Computed values

According to PET-OMAD-S (machine-learned potential), MgZn4S3Te2 [R3m] has a volume of 23.3 Å³/atom.
At the DFT-PBEsol level, a Sb dopant on a Mo site (SbMo) in TiMoAlN [P63mc, hexagonal] (1 in every 8 substituted) shows a substitution energy of 3.62 eV.